Computed values

- lutetium-doped wurtzite GaN (4.17% of cation sites), stress-free, Ga46Lu2N48 SQS supercell, one configuration: r²SCAN+rVV10 mean Bader charge of Ga 1.66 e, mean Bader charge of Lu 1.96 e, mean Bader charge of N -1.68 e
- zinc blende GaN with La on 25% of the cation sites, stress-free, one quasi-random Ga36La12N48 cell: r²SCAN+rVV10 mean Bader charge of Ga 1.60 e, mean Bader charge of La 1.82 e, mean Bader charge of N -1.65 e
- layered hexagonal (held flat) GaN with Gd on 41.7% of the cation sites, stress-free, one quasi-random Ga28Gd20N48 cell: r²SCAN+rVV10 mean Bader charge of Ga 1.58 e, mean Bader charge of Gd 1.91 e, mean Bader charge of N -1.72 e
- cubic NaCl-structured Ga0.75Sc0.25N with anion-site O (6.25% of anion sites) compensated by cation-site vacancies (2.08% of cation sites), stress-free, Ga35Sc12N45O3 SQS supercell, one configuration: r²SCAN+rVV10 mean Bader charge of Ga 1.72 e, mean Bader charge of Sc 1.94 e, mean Bader charge of N -1.76 e, mean Bader charge of O -1.39 e
- layered hexagonal (held flat) Ga0.75Sc0.25N with B on 12.5% of the cation sites, stress-free, one quasi-random Ga30Sc12B6N48 cell: r²SCAN+rVV10 mean Bader charge of Ga 1.67 e, mean Bader charge of B 2.24 e, mean Bader charge of Sc 1.90 e, mean Bader charge of N -1.80 e
- Zr-doped wurtzite GaN with Zr on 18.8% of cation sites and charge-compensating vacancies on 6.25% of cation sites, stress-free, Ga36Zr9N48 SQS supercell, one configuration: r²SCAN+rVV10 mean Bader charge of Ga 1.66 e, mean Bader charge of Zr 2.32 e, mean Bader charge of N -1.68 e
- cubic zinc-blende GaN with 16.7% of the cations substituted by Yb, stress-free, Ga40Yb8N48 SQS supercell, one configuration: r²SCAN+rVV10 mean Bader charge of Ga 1.63 e, mean Bader charge of Yb 1.92 e, mean Bader charge of N -1.68 e
- gallium-doped wurtzite Al0.67Sc0.33N (50% of cation sites), stress-free, Ga24Sc16Al8N48 SQS supercell, one configuration: r²SCAN+rVV10 mean Bader charge of Ga 1.64 e, mean Bader charge of Al 2.49 e, mean Bader charge of Sc 1.89 e, mean Bader charge of N -1.87 e